DFT results

| Crystal | Case | Method | Remark | Equilibrium trap charge state with the Fermi level at E<sub>v</sub> of GaN [e] | Stable charge state at the CBM of GaN [e] |
|---|---|---|---|---|---|
| interstitial H near the Al<sub>2</sub>O<sub>3</sub>/GaN(0001) interface | 2.5 Å into GaN, measured from its Ga-face (0001) junction with Al<sub>2</sub>O<sub>3</sub> (interface 1), N coordination 1 at defect charge +1, Ga coordination 2 at defect charge -1 | TASK | one site in one model; shallow levels aren't counted; its depth differs with its charge | 1 | -1 |
| an N vacancy near the interface of pseudomorphic Al0.25Ga0.75N on GaN(0001) | 3.6 Å into the GaN from interface 2, the N face, (000-1), of GaN against Al0.25Ga0.75N, at a site bonded to 4 Ga | HSE | one site in one model; shallow levels aren't counted | 3 | -1 |
| vacant N site near the boundary between SiO<sub>2</sub> and GaN(1-100) | 0.6 angstroms inside the GaN from interface 2, at a site with 3 Ga and 1 Si bonds | r²SCAN | one site in one model; shallow levels aren't counted; the defect moves or rebonds away from this site; includes a wider rearrangement of the stack | 3 | 1 |
| N vacancy near the interface of a Si<sub>3</sub>N<sub>4</sub> layer on the polar faces of GaN | GaN(0001)/a-Si<sub>3</sub>N<sub>4</sub>, Ga face, interface 1, 3.7 Å into a-Si<sub>3</sub>N<sub>4</sub>, site coordinated by 3 Si | HISS | one site in one model; shallow levels aren't counted; the defect moves or rebonds away from this site; includes a wider rearrangement of the stack | 1 | -1 |